Computed values

According to HSE06, Ca<sub>4</sub>Pb<sub>4</sub>Mg<sub>4</sub>W<sub>3</sub>TeO<sub>24</sub> [P1] has a calculated band gap of 3.64 eV.
According to r²SCAN+rVV10, K3BiTe3 [P213] has a bulk modulus of 13 GPa.
At the r²SCAN+rVV10 level, AgGaP<sub>2</sub>S<sub>6</sub> [Pbca] shows a formation energy of -0.42 eV per atom.
According to r²SCAN, Bi<sub>2</sub>GeTeO<sub>8</sub> [C2] has a bulk modulus of 132 GPa.